formula & space group & case & theory & remark & result & experiment \\
\hline
rhombohedral cadmium tin sulfide CdSnS$_2$ & #160 & - & PET-OMat-S+D3(BJ) (machine-learned potential) & - & lowest optical phonon at the zone centre (negative if imaginary) 23.74 cm⁻¹ & - \\
trigonal ordered GaSe$_{0.75}$S$_{0.25}$ & #156 & neutral gallium antisite on the selenium site (GaSe) (site 1 of 6), supercell size: 48 atoms & PBE+D3(BJ) & - & mean outward shift of the defect site's first shell of neighbours 0.109 Å; largest shift of a host atom 0.164 Å & - \\
ClFe$_2$P & - & free-standing 2D crystal & PBEsol & - & density of states within about 0.4 eV of the Fermi level 0.732 states/eV per atom; spin polarisation near the Fermi level -9.37 % & - \\
Al & I4/mmm & Ag substituting for Al, 1 in 36 & r²SCAN & doubtful: it includes the strain energy of another functional's geometry & substitution energy 0.23 eV & - \\
zinc-blende InSb & F-43m & (110) surface, 4.6 Å film & PBE & - & ionization potential 4.73 eV & ionisation energy = 4.84 eV (single crystal, (110) face, 1x1 surface) \\
monoclinic gadolinium aluminate (GdAlO$_3$) & #12 & - & MACE-MPA-0 (machine-learned potential) & - & elastic Debye temperature 457.8 K & - \\
rhombohedral magnesium sulfide MgS$_2$ & #166 & (11$\bar{2}$0)-oriented surface, film 10.0 angstroms in thickness & r²SCAN & - & surface energy 0.68 J/m² & - \\
tetragonal intermetallic Al$_2$MnCu & #123 & (110)-oriented surface, film 7.9 angstroms in thickness & LDA & - & work function 4.75 eV & - \\
half-Heusler lithium zinc phosphide & - & magnesium incorporated on the lithium sublattice (MgLi), 1 out of 16 & LDA & - & substitution energy 1.85 eV & - \\
AlBN2 & P-4m2 & neutral Al vacancy, under -1.2% of biaxial strain in the (001) plane, 64-atom cell & LDA & - & mean outward shift of the defect site's first shell of neighbours 0.013 Å; largest shift of a host atom 0.161 Å & - \\
monoclinic tungsten iridium ruthenium oxide WIrRu$_2$O$_8$ & #10 & - & PBE & - & mean distance from Ru to its 6 nearest neighbours 2.014 Å; mean distance from Ir to its 6 nearest neighbours 1.994 Å & - \\
orthorhombic AuCoGeSi & #31 & - & PBEsol & - & calculated band gap 0.00 eV & - \\
In3Ga3SeS2Te3 & - & sheet & PET-OMAD-S (machine-learned potential) & doubtful: the cell and its end members may not have kept one structure & energy of mixing from InGaSeTe and InGaSTe as such sheets -2.029 meV/atom & - \\
trigonal indium gallium aluminum arsenide InGa$_3$Al$_2$As$_6$ & #156 & lead incorporated on the gallium sublattice (PbGa) (site 1 of 3), 1 out of 12 & PBE & - & lattice constant a 4.151 Å; lattice constant c 20.26 Å; mean distance from the doped site to its 4 nearest neighbours 2.754 Å; change in volume per atom 1.997 % & - \\
triclinic lithium orthosilicate (Li$_4$SiO$_4$) & #2 & neutral oxygen vacancy defect (VO) (site 2 of 4), supercell size: 54 atoms & PBE & - & calculated widest gap near the Fermi level 3.197 eV; calculated gap between filled and empty levels 3.197 eV & - \\
indium nitride (InN) & - & oxygen incorporated on the nitrogen sublattice (ON), 5.56% O-doped & r²SCAN & - & lattice constant a 3.557 Å; lattice constant c 5.745 Å; mean distance from the doped site to its 4 nearest neighbours 2.236 Å; change in volume per atom 0.592 % & - \\